First-principles data

| compound | system | functional | remark | electric quadrupole coupling constant C_Q of the O-17 nucleus [MHz] | asymmetry parameter η of the electric field gradient tensor |
|---|---|---|---|---|---|
| amorphous InGaZnO4 | O atom (bonded to 3 In and 1 Zn; 3.19 Å from the defect) at an O vacancy holding one H (charge +1; as H on metal; the missing O was bonded to 2 Ga and 1 Zn; nearest metals Ga at 1.8 Å, Zn at 1.8 Å, Ga at 2.9 Å, Zn at 3.8 Å and Ga at 3.9 Å) | r2SCAN | such values missed their lab check; a learned potential made the glass | 1.60 | 0.52 |